Simulation summary

Crystal & Symmetry & Case & Theory & Remark & Result \\
\hline
the gas-phase oxidative addition Ru(Me-amd)2(CO) + CH3CH2I → Ru(Me-amd)2(C2H5)I(CO) & - & Me-amd: N,N'-dimethylacetamidinate & ωB97M-V//ωB97X-D3(BJ) & this method missed its lab check on transition metals' reaction enthalpies; the path may end in a higher isomer of the product & reaction enthalpy at 298 K -52.3 kJ/mol; Gibbs energy of reaction at 100 °C and 1 bar 26.8 kJ/mol; Gibbs energy of reaction at 200 °C and 1 bar 47.0 kJ/mol; Gibbs energy of reaction at 300 °C and 1 bar 66.8 kJ/mol; Gibbs energy of reaction at 400 °C and 1 bar 86.2 kJ/mol \\
the aqueous reaction H2O + Hf(OH)3(NHHfF3) → Hf(OH)3(NH2) + HfF3(OH) & - & undissociated molecules at 1 mol/L in pure water, no explicit solvent & PBE0-D3(BJ)/SMD//B3LYP-D4 & checked against only a few measurements & Gibbs energy of reaction at 25 °C -54.1 kJ/mol \\
Mo2C & Pbcn & Zn migration by the vacancy mechanism, on Mo's site, paired with a vacancy of Mo, axes a < c < b & DFT-r2SCAN & this method missed its lab check & activation energy of diffusion at a fixed vacancy concentration 2.50 eV \\
Ni(CO)2* → Ni(CO)* + CO* on Al-terminated NiAl(100) & - & - & harmonic transition-state theory on RPBE//rev-vdW-DF2 & - & log10 of the forward rate constant in s⁻¹ (200 °C) 5.2; log10 of the forward rate constant in s⁻¹ (300 °C) 6.6; log10 of the forward rate constant in s⁻¹ (400 °C) 7.5; log10 of the backward rate constant in s⁻¹ (300 °C, per site at unit coverages) 8.3 \\
RuAl (ruthenium aluminide) & Pm-3m & kink in the [1-11]-oriented step on the (110) surface, (10 7 -2) vicinal cut, unreconstructed, kinks 12.0 Å apart, terraces 8.9 Å, Al-rich kink by 0.5 atoms relative to the crystal and its terraces, mean over Ru atoms having 10 neighbours inside 3.09 Å & DFT-PBEsol & - & outward displacement from the bulk site (normal to the vicinal surface) -0.04 Å; mean change in its bond lengths from the bulk -0.6 %; centre of its occupied d states (relative to the Fermi level) -1.86 eV \\
bare Ru(0001) surface & - & band of the symmetric C-H stretch of CH2 bonded to C and Zn (one mode per cell) at the reacting site before the step ZnEt* → Zn* + Et* (earlier: ZnEt2 dissociates at its bond to Et), lateral cell size 1.0 nm² & r2SCAN+rVV10 & such values missed their lab check in r2SCAN+rVV10 & harmonic wavenumber 3011 cm-1; anharmonic wavenumber (Morse estimate) 2879 cm-1; harmonic wavenumber with D in place of H 2186 cm-1 \\
otherwise H-terminated diamond (110) surface & - & reaction C2H4(g) → C2H4* (addition to dangling bonds; one C atom bonds to the bare site) at a bare C atom, H on an adjacent C, 1.07 nm² surface cell & transition-state theory on HSE06-D3(BJ)//r2SCAN+rVV10 & r2SCAN+rVV10 missed its lab check on barriers & log10 of the rate of crossing the barrier in s⁻¹ (from the gas at 1 Torr, per free site, 700 °C) -0.4; log10 of the rate of crossing the barrier in s⁻¹ (from the gas at 1 Torr, per free site, 900 °C) 0.1; log10 of the rate of crossing the barrier in s⁻¹ (from the gas at 1 Torr, per free site, 1100 °C) 0.5 \\
amorphous In-Zn-O with In:Zn = 1:2 & - & Zn atom (with a share of the trapped electrons; neighbours O at 1.95, 2.01 and 2.05 Å; nearest metal In at 2.56 Å; 4.64 Å from the defect) at interstitial H (charge -1; as a hydroxyl; nearest metals Zn at 2.5 Å, Zn at 2.7 Å, In at 2.8 Å, Zn at 2.8 Å and In at 3.1 Å) & r2SCAN ΔSCF & not checked against measurements; a learned potential made the glass; it may ionize in a larger cell; metals trap two of the electrons, and in HSE06 such forms are almost never as stable as charge +1; includes a lasting rearrangement of the glass; without the cell's charged background, about 0.2 eV higher per unit of positive charge & core-level Zn 2p binding-energy shift (relative to its element's mean in the defect-free film) 0.12 eV \\
bare GaN(10-10) surface & - & ordered monolayer of the thiol C4H10S (R-SH → RS* + H*, R = butyl, H* on a surface anion), Γ = 3.04 molecules nm⁻², 1/cell & r2SCAN+rVV10 on rev-vdW-DF2 geometries & not checked against measurements & reaction energy per molecule (from the uncoated surface and the gas, negative if favourable) -3.25 eV \\
pre-reaction adduct of AlH(CH3)2 and CH3C(O)OH on the gas-phase protolysis path yielding AlH(CH3C(O)O)(CH3) + CH4 & - & multiplicity: singlet & ωB97X-D3(BJ) & - & H-C distance (bond that the reaction forms) 1.95 Å; H-C Mayer bond order (bond that the reaction forms) 0.13 \\
TaB2 (tantalum diboride) & P6/mmm & Si diffusion by exchange with a vacancy, occupying the Ta lattice site, associated with a missing Ta atom & DFT-r2SCAN & not checked against measurements; the ideal crystal is unstable in this method; the host rearranges differently round the pair and the lone vacancy & solute-vacancy binding energy (positive if they attract) 0.81 eV \\
a-In–Ga–Zn–O with cation ratio In:Ga:Zn = 1:3:2 & - & O atom (bonded to 2 Ga and 1 Zn at 1.84 to 1.97 Å), melt-quench model no. 6, without defects & LAK on r2SCAN geometries & such values missed their lab check; a learned potential made the glass & quadrupole coupling C_Q of ¹⁷O 4.67 MHz \\